Simulation summary

## In₂AlSb₃ (Imm2), (010)-oriented surface, t_film = 20.3 Å
r2SCAN results
surface energy: 0.46 J/m2

## Co₃PtNi₂ (C2/m)
LDA results
net magnetic moment: 1.11 μB/atom

## Ni₃AgIn₂ (P6̄m2), Ag_{Ni}⁰ defect, 36-atom cell, chemical potentials of the pure elements
HSE06 results
remark: doubtful: it includes the strain energy of another functional's geometry
formation energy: 0.43 eV

## orthorhombic PtSi (Pnma), Rh substituting for Pt, 25% Rh
r2SCAN results
lattice constant a: 5.510 Å
lattice constant b: 3.557 Å
lattice constant c: 5.998 Å
mean distance from the doped site to its 10 nearest neighbours: 2.632 Å
change in volume per atom: -2.553 %

## BaInP (P4/nmm), (100)-oriented surface, t_film = 11.3 Å
r2SCAN results
mean distance to the nearest neighbour: 2.706 Å
distance between the film's outermost nuclei: 9.011 Å
shortest distance between two atoms: 2.412 Å

## PdCu₃ (I4/mmm), (100)-oriented surface, t_film = 9.2 Å
BLYP results
computed band gap: 0.00 eV
measured: bulk PdCu3 (Fm-3m): band gap = 0 eV (a metal, no gap)

## Ni2AuSn2 (P3m1), (11-20) surface, 4.3 Å film
HSE06 results
computed band gap: 0.00 eV

## C15 TiCo₂, Zn_{Ti} defect, sublattice concentration 1/8
r2SCAN+rVV10 results
substitution energy: 0.99 eV

## Ti₃GaC (Cmmm), V_{C}⁰ defect, calculated in a cell of 30 atoms
r2SCAN results
density of states within about 0.4 eV of the Fermi level: 0.748 states/eV per atom

## CaMgHg₂Al₂ (C2/m)
r2SCAN results
volume: 21.8 Å³/atom

## CoS₂Cl₂ (C2/m)
r2SCAN+rVV10 results
formation energy: -0.65 eV/atom

## K₄SnPbSe₂Te₂ (Pm)
HSE06 results
mean electron effective mass: 0.36 m_e